First-principles data

SrPdNi [Imma] by r2SCAN meta-GGA => softest optical mode frequency at q = 0 (negative if unstable) 90.22 cm^-1
BCl [P4_2/nmc], at a pressure of 1.5 GPa by r2SCAN+D3(BJ) => softest optical mode frequency at q = 0 (negative if unstable) 28.66 cm^-1
Mg6Hf2ZrIn3 [C2/m], at a pressure of 2 GPa by r2SCAN meta-GGA => softest optical mode frequency at q = 0 (negative if unstable) 79.12 cm^-1
CuTa2Sb3 [P-4m2], on the lattice of CuZr2Sb3 by GGA-PBEsol => softest optical mode frequency at q = 0 (negative if unstable) 74.63 cm^-1